First-principles data

Formula; Symmetry; Functional; Result
RhHg2Na3O6; C2/m; r²SCAN; ΔEf -1.01 eV/atom
RhCdBi2O6; R3; HSE06; calculated min. direct gap 0.21 eV